First-principles data

* amorphous In-Ga-Zn oxide (In:Ga:Zn = 1:3:6), Ga atom (bonded to 4 O; 3.92 Å from the defect) at an O vacancy (charge 0; the missing O was bonded to 4 Zn; nearest metals Zn at 1.6 Å, Zn at 1.8 Å, Zn at 1.8 Å, Zn at 2.9 Å and Zn at 3.1 Å): r2SCAN meta-GGA (remark: such values missed their lab check; a learned potential made the glass; the sign means little, as η is near 1) quadrupole coupling C_Q of ⁷¹Ga -9.6 MHz, field-gradient asymmetry η 0.95
* bare monoclinic HfO2(001), surface Hf atom (bonded to 6 O, and to F of the adsorbate; 1.2 Å below the adsorbate-free surface's top heavy atom) beside intact adsorbed hexafluorobutadiene, coverage 0.95 per nm²: r2SCAN ΔSCF on r2SCAN+rVV10 geometries (remark: its lab check passed, but had no case like this; the surface is metastable, as it has a lower form; at best metastable, as a reacted form is lower; a bond of the surface opens; less sure for a transition metal in a compound) core-level Hf 4f7/2 binding-energy shift (relative to the substrate's own line) 0.27 eV, initial-state part of the Hf 4f7/2 shift (relative to the substrate's own line) 0.10 eV, final-state (screening) part of the Hf 4f7/2 shift (relative to the substrate's own line) 0.17 eV
* fluorinated MgO(111) with a bridging-F density of 13.1 nm⁻² and a HF coverage of 8.7 nm⁻², removal of one surface atom as H2O(g), in-plane supercell area: 0.92 nm2: r2SCAN+rVV10 (remark: not checked against measurements; a rebuilt layer, which a real surface needn't reach; an upper bound) removal energy (at the easiest site found, with any ligands taken from the surface) 1.28 eV
* one Ag interstitial in FSG (SiOF) with 7% F, ground-state site in each structural model, averaged over models: HSE06 on r2SCAN geometries (remark: not checked against measurements; the glass is a bond-switching model) transition level above valence band (+1/0) 5.01 eV, transition level above valence band (0/-1) 6.46 eV
* adsorbate-free Ru(0001), C atom (bonded to 3 H and C; C-C 1.50 Å; one of 2 alike) of intact adsorbed (3-aminopropyl)triethoxysilane, coverage = 0.63/nm2: RPBE ΔSCF on r2SCAN+rVV10 geometries (remark: not checked against measurements) core-level C 1s binding-energy shift (relative to C bonded to 3 H and C in gaseous APTES, after adding the adsorbate-free surface's work function) -0.33 eV
* reaction Hf(NH2)Cp2* → Hf(NH2)(Cp)* + (Cp)* on Hf/N-terminated HfN(100): r2SCAN+rVV10//rev-vdW-DF2 (remark: this method puts whole depositions too far uphill) reaction energy (each species adsorbed separately) -0.48 eV
* amorphous HfO2 film on amorphous SiO2, interstitial H (charge +1; 0.9 Å into the amorphous SiO2 from the interface; nearest its centre are H at 0.0 Å, O at 1.0 Å and O at 1.7 Å) in a stack: PBEsol on HSE06 geometries (remark: atoms' shifts narrowly missed their lab check; one small model of the interface) initial-state O 1s binding-energy shift caused by the defect (one atom 3.5 Å from the defect's centre, the lower in value of 2 sorts there) 0.40 eV, initial-state O 1s binding-energy shift caused by the defect (one atom 3.5 Å from the defect's centre, the higher in value of 2 sorts there) 0.51 eV, initial-state O 1s binding-energy shift caused by the defect (one atom 3.6 Å from the defect's centre) 0.29 eV
* unfunctionalized RuAl(110), ordered monolayer of the carboxylic acid C8H8O2 (R-COOH → RCOO* + ½ H2, R = benzyl), coverage 3.99 molecules nm⁻², 2 per surface cell: BEEF-vdW on rev-vdW-DF2 geometries (remark: this kind of calculation missed its lab check; r2SCAN+rVV10's magnetism here may be an artefact; such changes were mostly too negative) change in work function on coating -1.05 eV
* amorphous SiO2 with 4.1×10¹⁴ OH/cm², reaction O-H* + O-Sb(NMe2)2* → (O)2Sb(NMe2)* + HNMe2 (later ligand exchange; following O-H* + Sb(NMe2)3 → O-Sb(NMe2)2* + HNMe2; the grafted Sb is bonded to one O of the surface), 1.45 nm² simulation cell: transition-state theory on HSE06-D3(BJ)//r2SCAN+rVV10 (remark: r2SCAN+rVV10 missed its lab check on barriers; may be largely strain; one patch of a glass that a learned potential made; the products lie above the transition state) log10 of the rate constant of crossing the barrier in s⁻¹ (100 °C) 10.1, log10 of the rate constant of crossing the barrier in s⁻¹ (200 °C) 10.6, log10 of the rate constant of crossing the barrier in s⁻¹ (300 °C) 10.9, log10 of the rate constant of crossing the barrier in s⁻¹ (400 °C) 11.1
* amorphous oxide with a metal composition of In:Ga:Zn = 1:4:1, O atom (bonded to 2 Ga and 2 Zn; 3.02 Å from the defect) at interstitial H (charge -1; as a hydroxyl; nearest metals Zn at 2.4 Å, Ga at 2.5 Å, In at 2.6 Å, Zn at 2.7 Å and Zn at 2.7 Å): LAK on r2SCAN geometries (remark: such values missed their lab check; a learned potential made the glass; it may ionize in a larger cell; metals trap two of the electrons, and in HSE06 such forms are almost never as stable as charge +1) quadrupole coupling C_Q of ¹⁷O 3.96 MHz
* interstitial O near the interface of orthorhombic Hf0.5Zr0.5O2(100) on amorphous Al2O3, 4.4 Å into the amorphous Al2O3 from interface 1, bonded to 3 Al at charge 0, bonded to 3 Al at charge -2: HISS (remark: one site in one model; a metastable level in HSE06; not converged with the cell's size; a charge may be bound only by the small cell; its depth differs with its charge; the same calculation in HSE06 missed its lab check) transition level above valence band of orthorhombic Hf0.5Zr0.5O2 (-1/-2) 2.59 eV
* amorphous oxide with a metal composition of In:Ga:Zn = 5:1:6, O atom (bonded to 2 In, 1 Ga and 1 Zn at 1.82 to 2.19 Å), melt-quench model no. 7, without defects: r2SCAN with semicore states (remark: such values missed their lab check; a learned potential made the glass; the sign means little, as η is near 1) quadrupole coupling C_Q of ¹⁷O -2.11 MHz
* hydroxylated anatase TiO2(001), with 4.7 terminal OH per nm², after replacing 4.7 OH per nm² by Cl, removal of one surface atom as TiCl4(g), in-plane supercell area: 1.28 nm2: RPBE//r2SCAN+rVV10 (remark: not checked against measurements; an upper bound) removal energy (at the easiest site found, with any ligands taken from the surface) 3.16 eV
* MgZnO2 (Pmc21) with Sb on 6.25% of the Mg sites (1.3×10²¹ cm⁻³), ordered alloy, periodic array of neutral dopants, at the undoped r2SCAN lattice, site symmetry m, no spin-orbit coupling: r2SCAN meta-GGA (remark: the same calculation in HSE06 missed its lab check; another form is close in energy, and other methods may prefer it; the Fermi level is uncertain) Fermi level above the valence band edge 3.688 eV, rise of the absorption edge 1.043 eV
* the reaction SiH3CH3* → CH3* + SiH3* on Co/Si-terminated CoSi2(110): RPBE//rev-vdW-DF2 (remark: not checked against measurements) reaction energy (each species adsorbed separately) -0.51 eV
* amorphous oxide with a metal composition of In:Ga:Zn = 5:1:3, Zn atom (bonded to 5 O; to 4 O without the defect; 2.56 Å from the defect) at interstitial H (charge +1; as a hydroxyl; nearest metals Zn at 2.6 Å, In at 2.6 Å, In at 2.7 Å, In at 2.7 Å and In at 2.8 Å): r2SCAN meta-GGA (remark: such values missed their lab check; a learned potential made the glass) quadrupole coupling C_Q of ⁶⁷Zn 29.2 MHz, field-gradient asymmetry η 0.43